First-principles data

Q: What does HSE06 (partly with r2SCAN force constants) + T-matrix and Boltzmann transport give for Zn-site Si (Si_Zn) in indium gallium zinc oxide (ZnInGaO4) (R3m) (ordered cell, defect charge +2, defect density 1e20 cm⁻³, scattering by free carriers not included) (remark: the same calculation in r2SCAN missed its lab check on dopants that give free carriers; the real, disordered material conducts heat much less well)?
A: The mean phonon-defect scattering rate from the mass change alone (0.5 THz) is 0.0015 ns⁻¹, the mean phonon-defect scattering rate from the mass change alone (1 THz) is 0.025 ns⁻¹, the mean phonon-defect scattering rate from the mass change alone (1.5 THz) is 0.13 ns⁻¹, the mean phonon-defect scattering rate from the mass change alone (2 THz) is 0.44 ns⁻¹, the mean phonon-defect scattering rate from the mass change alone (3 THz) is 5.1 ns⁻¹ and the mean phonon-defect scattering rate from the mass change alone (4 THz) is 17 ns⁻¹.